First-principles data

6-cation-layer rutile (P42/mnm) TiO2(110) slab in vacuum, 1 Sr_Ti and 1 V_O in a bare 2×1 cell of 38 Å², dopants in the first subsurface cation layer / r2SCAN+rVV10 (remark: this method missed its lab check) / Sr segregation energy relative to the central layer of the film, negative for favorable segregation -0.412 eV per Sr
freestanding Hf0.5Zr0.5O2 membrane with (010) faces and 6 cation layers, derived from the polar oIII polymorph (Pca2_1), polar axis c, Hf and Zr in alternate planes, 2×1 cell, bare, doped with 1 Sr for Hf and 1 O vacancy per 53 Å² cell, dopants in the outermost cation layer / r2SCAN on r2SCAN+rVV10 geometries (remark: the same calculation in r2SCAN+rVV10 missed its lab check; includes a lasting rearrangement of the host with the dopants in the middle; includes a rearrangement of a face with the dopants in the middle) / Sr segregation energy relative to the central layer of the film, negative for favorable segregation -1.201 eV per Sr